Compound; Symmetry; Theory; Volume [A^3/atom]
rhombohedral Tl₂SnGeI₆; R3; optB86b-vdW; 41
monoclinic Ag₃I₅; C2; r2SCAN+rVV10; 35